First-principles data

1. ZnO:Al (P6₃mc) with [Al] = 5.9×10²⁰ cm⁻³ (1.39% of Zn sites), ordered array of charge-neutral dopants, undoped r2SCAN cell parameters, dopant point group 3m: r2SCAN meta-GGA (remark: not checked against measurements) mean nearest-neighbor distance of Al 1.789 Å, shortest nearest-neighbor distance of Al 1.788 Å, longest nearest-neighbor distance of Al 1.791 Å, displacement of Al from the lattice site 0.00 Å, mean nearest-neighbor distance of the replaced atom in the undoped host 1.973 Å
2. Al-substituted ZnO (P63mc, Zn-site dopant fraction 2.78%, dopant concentration 1.2×10²¹ cm⁻³), ordered array of charge-neutral dopants, undoped r2SCAN cell parameters, dopant point group 3m: r2SCAN meta-GGA (remark: not checked against measurements) mean nearest-neighbor distance of Al 1.791 Å, displacement of Al from the lattice site 0.01 Å, mean nearest-neighbor distance of the replaced atom in the undoped host 1.973 Å
3. Al-doped Si (Fd-3m, 7.7×10²⁰ cm⁻³, 1.56 at.% substitutional Al), ordered array of charge-neutral dopants, undoped r2SCAN cell parameters, dopant point group -43m: r2SCAN meta-GGA (remark: not checked against measurements) mean nearest-neighbor distance of Al 2.417 Å, displacement of Al from the lattice site 0.00 Å, mean nearest-neighbor distance of the replaced atom in the undoped host 2.357 Å
4. bulk SiGe (F-43m) in which 3.12% of the silicon sites are occupied by aluminum (impurity density 7.3×10²⁰ cm⁻³), ordered alloy, periodic dopants (q = 0, site sym. -43m), undoped r2SCAN cell: r2SCAN meta-GGA (remark: not checked against measurements) mean nearest-neighbor distance of Al 2.438 Å, displacement of Al from the lattice site 0.00 Å, mean nearest-neighbor distance of the replaced atom in the undoped host 2.402 Å
5. aluminum-doped In2O3 (Ia-3) containing 4.8×10²⁰ cm⁻³ of substitutional Al_In (1.56% of that sublattice), periodic array of neutral dopants, site beside 6 O, at the undoped r2SCAN lattice, site symmetry -3: r2SCAN meta-GGA (remark: not checked against measurements; another form is close in energy, and other methods may prefer it) mean nearest-neighbor distance of Al 1.986 Å, displacement of Al from the lattice site 0.00 Å, mean nearest-neighbor distance of the replaced atom in the undoped host 2.183 Å, mean linear lattice strain if the cell were freed -0.194 %, linear lattice strain per dopant density -4.06 Å³, calculated change in the band gap from the dopants' lattice strain alone 0.033 eV
6. ZnO:Al (P6₃mc) with [Al] = 8.8×10²⁰ cm⁻³ (2.08% of Zn sites), ordered array of charge-neutral dopants, undoped r2SCAN cell parameters, dopant point group 3m: r2SCAN meta-GGA (remark: not checked against measurements) mean nearest-neighbor distance of Al 1.788 Å, shortest nearest-neighbor distance of Al 1.788 Å, longest nearest-neighbor distance of Al 1.790 Å, displacement of Al from the lattice site 0.01 Å, mean nearest-neighbor distance of the replaced atom in the undoped host 1.973 Å
7. Si (Fd-3m) with Al on 0.463% of the Si sites (2.3×10²⁰ cm⁻³), periodic array of neutral dopants, at the undoped r2SCAN lattice, site symmetry -43m: r2SCAN meta-GGA (remark: not checked against measurements) mean nearest-neighbor distance of Al 2.418 Å, displacement of Al from the lattice site 0.00 Å, mean nearest-neighbor distance of the replaced atom in the undoped host 2.357 Å